First-principles data

hydroxylated α-cristobalite SiO2(101) (single silanols, 4.9 OH/nm²), band of the Si-O stretch of O bonded to Hf and Si (mixed with the Hf-O stretch of O bonded to Hf and Si; one mode per cell) at the reacting site after the step O-HfCl3* + tBuOH → O-HfCl2(OtBu)* + HCl (earlier: HfCl4 binds at O-H and loses Cl as HCl), slab model with a cell area of 1.6 nm² / PBEsol (remark: not checked against measurements; the product may have lower forms) / infrared band strength per cell for out-of-plane polarisation 120 km/mol